Task: estimate the optB88-vdW//rev-vdW-DF2 result for CH$_{3}$CH$_{2}$O on MeCp-covered Rh(111) (MeCp coverage 1.9 nm⁻²) (surface cell area 1.57 nm²) (remark: the same calculation in rev-vdW-DF2 missed its lab check on clean surfaces; the clean surface's cell may differ in width).
Answer: change in adsorption energy from the clean surface (positive if weaker) 0.13 eV

Task: estimate the optB88-vdW//rev-vdW-DF2 result for Al(CH3)3 adsorbed on Ru(10-15) precovered with 2.4 Me-amd per nm² (1.69 nm² cell, Me-amd: N,N'-dimethylacetamidinate) (remark: the same calculation in rev-vdW-DF2 missed its lab check on clean surfaces; an adsorbed state may be short-lived; it may split as it lands; the clean surface was searched harder than the layer; the clean surface's cell may differ in width).
Answer: change in adsorption energy from the clean surface (positive if weaker) 0.60 eV